r²SCAN+rVV10 gives a surface Ru atom (bonded to 9 Ru, and to C and Al of the adsorbate; 0.1 Å above the adsorbate-free surface's top heavy atom; one of 2 alike) beside intact adsorbed AlEt3 on clean (0001) surface of ruthenium (coverage 0.99 per nm²) (remark: partly dissociated, with a bond stretched by over 18%) a shortest Ru–Ru bond length of 2.63 angstrom, an upper end of the Ru–Ru bond-length range of 2.85 angstrom, a Ru–C(ads) bond length of 2.25 angstrom and a Ru–Al(ads) bond length of 2.52 angstrom.